Relaxed structures from a DFT study of the aqueous cleavage of the Sc-O bond of Sc(OH)2(H2O)-OSc(OH)2(H2O) (a cluster model of Sc2O3) by H2O2 (keeping its O-O bond); 3 further explicit waters

They can include metastable forms and fragments. Learned potentials proposed many of the starting structures.

The reactants' complex (16 H, 12 O and 2 Sc atoms, singlet), relaxed in B3LYP-D4 in a continuum of water:
30
pbc="F F F"
O -0.175 0.895 2.818
Sc -1.4 -0.29 1.778
O -2.496 -1.315 3.01
O -2.491 0.713 0.412
O -0.278 -1.521 0.609
Sc 0.625 -0.988 -1.216
O 0.307 -2.637 -2.259
O 1.451 -0.066 -3.101
O 0.85 1.121 -0.578
O 2.777 -0.24 1.932
O 2.194 1.077 1.795
O 2.443 -1.35 -0.408
O -1.377 -0.155 -1.837
O -1.176 2.897 -0.373
H -0.216 0.953 3.783
H -3.192 -1.959 2.824
H -3.458 0.728 0.438
H 1.889 -0.633 -3.754
H -0.379 -2.768 -2.926
H 1.994 0.736 -3.03
H 1.39 1.193 0.247
H 0.135 1.807 -0.516
H 2.649 -0.653 1.011
H -1.949 -0.792 -2.292
H -1.775 2.18 -0.025
H 1.298 0.988 2.272
H -1.903 0.18 -1.05
H 3.246 -1.279 -0.944
H 0.065 -2.332 1.013
H -1.048 3.508 0.369

The products' complex (16 H, 12 O and 2 Sc atoms, singlet), relaxed in B3LYP-D4 in a continuum of water:
30
pbc="F F F"
O -0.609 -1.551 -1.682
Sc -2.39 -1.198 -0.776
O -3.823 -1.969 -1.847
O -2.278 -1.931 1.084
O -2.53 0.774 -0.482
Sc 0.872 0.45 1.333
O 1.594 1.563 -0.405
O 1.223 -1.381 0.162
O -0.862 1.789 1.183
O 1.858 1.447 2.708
O 2.669 0.301 2.205
O 4.235 1.266 0.251
O 0.569 0.648 -2.684
O -0.448 -0.831 2.473
H -0.506 -2.305 -2.281
H -4.787 -1.934 -1.784
H -2.501 -2.835 1.346
H 2.102 -1.47 -0.235
H 1.256 1.257 -1.295
H 0.55 -1.513 -0.587
H -0.685 2.711 0.942
H -1.558 1.442 0.513
H -2.886 1.402 -1.126
H -0.866 -0.435 3.254
H 3.77 0.923 1.066
H 4.683 2.078 0.531
H 0.086 -0.167 -2.369
H 2.582 1.542 -0.421
H -0.119 1.237 -3.028
H -1.199 -1.311 1.952

An intermediate (16 H, 12 O and 2 Sc atoms, singlet), relaxed in B3LYP-D4 in a continuum of water:
30
pbc="F F F"
O -2.605 0.305 2.402
Sc -0.69 -0.202 2.582
O 0.007 0.021 4.384
O -0.362 -2.028 1.796
O 0.348 0.852 1.189
Sc 0.685 0.28 -0.856
O -1.092 -1.136 -0.658
O 1.085 -0.583 -2.658
O -1.028 1.559 -1.514
O 1.674 2.001 -1.305
O 2.74 1.141 -0.783
O 3.586 0.082 -3.075
O -3.135 0.616 -0.154
O 1.67 -1.488 0.161
H -3.092 0.829 3.053
H -0.341 0.461 5.171
H -0.495 -2.878 2.236
H 0.811 -1.492 -2.844
H -1.957 -0.677 -0.545
H 2.632 -0.244 -3.069
H -1.886 1.384 -1.048
H -0.881 2.517 -1.48
H 0.629 1.755 1.396
H 1.902 -2.216 -0.434
H 3.22 0.838 -1.61
H 3.645 0.706 -3.814
H -3.04 0.555 0.847
H -0.979 -1.68 0.162
H -4.08 0.585 -0.36
H 1.029 -1.864 0.83

An intermediate (16 H, 12 O and 2 Sc atoms, singlet), relaxed in B3LYP-D4 in a continuum of water:
30
pbc="F F F"
O -2.729 0.188 2.316
Sc -0.794 -0.201 2.576
O -0.273 0.101 4.427
O -0.342 -1.998 1.798
O 0.233 0.963 1.257
Sc 0.728 0.425 -0.732
O -0.996 -1.116 -0.704
O 0.962 -0.478 -2.778
O -1.02 1.63 -1.489
O 1.719 2.061 -1.286
O 2.662 1.042 -0.772
O 3.599 -0.019 -2.982
O -3.145 0.531 -0.261
O 1.653 -1.445 0.14
H -3.277 0.655 2.962
H 0.535 -0.135 4.902
H -0.492 -2.859 2.212
H 1.915 -0.417 -3.057
H -1.881 -0.688 -0.633
H 0.697 -1.404 -2.885
H -1.89 1.409 -1.071
H -0.921 2.593 -1.441
H 0.356 1.9 1.468
H 1.05 -1.803 0.853
H 3.363 0.448 -2.119
H 3.868 0.681 -3.596
H -3.1 0.449 0.742
H -0.917 -1.668 0.111
H -4.076 0.456 -0.516
H 2.516 -1.3 0.556

An intermediate (16 H, 12 O and 2 Sc atoms, singlet), relaxed in B3LYP-D4 in a continuum of water:
30
pbc="F F F"
O -0.264 0.666 3.452
Sc 0.385 0.753 1.596
O 1.655 0.826 -0.232
O 2.153 1.929 2.393
O -1.013 -0.49 0.662
Sc -1.516 -0.535 -1.38
O -2.431 -0.045 -3.404
O -0.545 2.421 0.873
O -2.051 1.569 -1.005
O 0.108 -1.538 -2.057
O 0.33 -0.076 -2.205
O -2.897 -1.967 -1.224
O 1.647 -1.091 1.91
O 1.783 -2.544 -0.3
H 0.2 0.832 4.283
H 1.163 0.43 -1.053
H 2.929 2.053 1.824
H -1.033 2.978 1.496
H -1.845 0.324 -4.084
H -2.943 -0.742 -3.845
H 2.501 1.699 3.269
H -1.474 1.993 -0.263
H -2.055 2.186 -1.752
H 1.726 -1.668 1.092
H 1.161 -2.134 -0.983
H 2.517 0.386 -0.192
H 1.367 -1.676 2.63
H -3.15 -2.645 -1.864
H -1.068 -1.368 1.068
H 2.661 -2.529 -0.708

An intermediate (16 H, 12 O and 2 Sc atoms, singlet), relaxed in B3LYP-D4 in a continuum of water:
30
pbc="F F F"
O 1.469 0.693 3.229
Sc 1.217 0.648 1.275
O 1.467 0.574 -0.966
O 3.406 1.153 1.056
O -0.679 -0.201 1.081
Sc -2.055 0.106 -0.474
O -3.271 0.486 -2.362
O 0.503 2.529 0.989
O -3.363 -1.236 0.177
O -1.429 2.242 -0.68
O -2.631 1.97 0.132
O -0.649 -0.673 -1.8
O 1.889 -1.509 1.161
O 0.632 -2.782 -0.819
H 2.008 0.096 3.764
H 2.261 0.133 -1.301
H 3.999 0.986 1.806
H 0.263 3.067 1.757
H -3.356 -0.242 -2.999
H -4.168 0.841 -2.249
H 3.911 0.93 0.259
H -0.688 2.424 0.01
H -4.221 -1.446 -0.214
H 2.84 -1.683 1.089
H 0.098 -2.039 -1.231
H 0.677 0.092 -1.388
H 1.45 -2.033 0.428
H -0.795 -0.647 -2.756
H -0.765 -1.068 1.505
H -0.022 -3.411 -0.481

An intermediate (16 H, 12 O and 2 Sc atoms, singlet), relaxed in B3LYP-D4 in a continuum of water:
30
pbc="F F F"
O -1.177 2.567 0.622
Sc -0.608 1.604 -1.346
O 1.343 2.017 -0.891
O -0.069 0.512 -2.983
O -1.134 -0.114 -0.307
Sc 0.287 -1.584 0.384
O 0.962 -1.505 -1.744
O -1.851 2.902 -2.181
O -1.284 -3.041 -0.261
O 2.342 0.487 1.761
O 1.875 0.004 0.491
O -0.422 -1.307 2.254
O 1.5 -3.101 0.741
O -0.087 1.228 2.671
H -1.025 3.519 0.725
H 1.98 2.113 -1.614
H -0.745 0.261 -3.629
H -1.905 3.019 -3.139
H 0.979 -2.32 -2.265
H 0.557 -0.771 -2.328
H -1.337 -3.898 0.192
H -2.196 -2.719 -0.339
H 1.51 0.844 2.18
H -0.794 2.129 1.431
H -0.226 1.499 3.591
H 1.72 0.873 -0.096
H 2.027 -3.624 0.124
H -0.084 -1.851 2.979
H -1.821 0.015 0.364
H -0.317 0.24 2.612

An intermediate (16 H, 12 O and 2 Sc atoms, singlet), relaxed in B3LYP-D4 in a continuum of water:
30
pbc="F F F"
O 2.659 1.299 -1.589
Sc 1.884 -0.145 0.012
O 1.105 -1.149 1.585
O 2.963 -1.58 -0.82
O 0.149 -0.199 -1.127
Sc -1.869 0.133 -0.635
O -2.412 1.076 -2.302
O 3.74 0.589 1.072
O -3.954 0.265 0.303
O -1.797 -2.508 1.162
O -1.429 -1.118 1.348
O -2.462 -1.774 -1.187
O -1.402 1.712 0.604
O 1.112 1.722 0.973
H 3.603 1.273 -1.812
H 1.423 -2.033 1.815
H 3.088 -2.453 -0.425
H 4.442 -0.052 1.263
H -2.308 2.033 -2.397
H 3.636 1.123 1.876
H -4.367 -0.582 0.534
H -4.045 0.822 1.093
H -2.126 -2.447 0.198
H 2.189 1.3 -2.438
H 1.473 2.562 0.655
H -0.403 -1.163 1.473
H 0.085 1.78 0.856
H -3.374 -1.949 -1.454
H 0.278 -0.424 -2.06
H -1.882 1.885 1.425

The products' complex (16 H, 12 O and 2 Sc atoms, singlet), relaxed in B3LYP-D4 in a continuum of water:
30
pbc="F F F"
O 0.315 0.319 -3.72
Sc -0.141 -0.456 -1.923
O -0.864 -1.707 -0.422
O 1.664 -0.068 -1.015
O -1.133 1.137 -1.077
Sc 0.388 0.673 2.564
O -1.328 1.273 1.409
O -0.063 -1.307 1.888
O -2.052 -1.188 -3.009
O 2.331 0.677 2.058
O 1.673 1.427 0.973
O 0.719 -2.445 -2.754
O 0.363 2.815 3.273
O 0.267 0.161 4.461
H -0.092 0.093 -4.566
H -1.156 -2.618 -0.56
H 2.467 0.022 -1.545
H -0.406 -1.512 0.896
H -2.206 0.953 1.662
H 0.54 -2.022 2.14
H -2.369 -0.643 -3.746
H -2.83 -1.354 -2.454
H -0.997 2.02 -1.449
H 0.894 3.037 4.055
H 1.447 -2.364 -3.391
H 1.023 -3.088 -2.094
H 0.554 3.506 2.618
H -1.267 1.226 0.354
H 1.705 0.783 0.13
H 0.554 0.65 5.243

The products' complex (16 H, 12 O and 2 Sc atoms, singlet), relaxed in B3LYP-D4 in a continuum of water:
30
pbc="F F F"
O -2.841 -2.314 -0.641
Sc -1.7 -0.675 -0.905
O -3.752 0.329 -0.644
O 0.11 -1.506 -1.253
O -1.087 1.268 -1.231
Sc 2.28 0.894 0.966
O -2.232 -0.752 -3.101
O 1.313 1.8 -0.742
O -1.336 -0.41 1.216
O 1.899 -1.238 0.521
O 3.066 -0.628 -0.144
O 3.639 2.323 1.11
O 3.109 0.086 2.913
O 0.494 1.164 1.948
H -2.431 -3.186 -0.716
H 0.479 1.339 2.899
H 1.196 -1.36 -0.231
H 1.787 1.785 -1.587
H -4.437 -0.19 -0.193
H 0.304 1.6 -0.956
H -1.305 -1.203 1.771
H 4.074 0.052 3.006
H -1.65 2.051 -1.178
H 2.787 -0.783 3.205
H -1.652 -0.29 -3.728
H 4.444 2.342 1.643
H -3.787 1.214 -0.249
H -2.403 -1.624 -3.49
H 0.216 -2.32 -1.765
H -0.586 0.233 1.553

The reactants' complex (16 H, 12 O and 2 Sc atoms, singlet), relaxed in B3LYP-D4 in a continuum of water:
30
pbc="F F F"
O 0.879 2.464 -0.702
Sc -1.032 1.311 -0.473
O -2.46 0.027 0.221
O -1.914 2.049 -2.065
O 0.066 -0.232 -1.388
Sc 1.757 -1.136 -0.541
O 1.346 -1.149 1.448
O -0.112 1.036 1.578
O -1.833 3.109 0.642
O -1.022 -2.2 2.086
O -1.638 -2.336 0.787
O 3.252 -2.277 -1.158
O 2.695 0.659 -0.699
O 0.415 -2.952 -0.814
H 0.94 2.965 -1.53
H -3.301 -0.026 -0.254
H -2.556 2.768 -2.132
H 0.49 0.229 1.618
H 2.03 -1.251 2.125
H -0.774 0.897 2.272
H -2.03 3.905 0.124
H -1.364 3.417 1.435
H -0.105 -1.85 1.869
H 3.557 0.853 -0.305
H 0.787 -3.808 -0.555
H -1.982 -1.386 0.571
H 1.675 1.816 -0.702
H 3.162 -3.215 -1.372
H -0.525 -0.864 -1.825
H -0.404 -2.82 -0.26
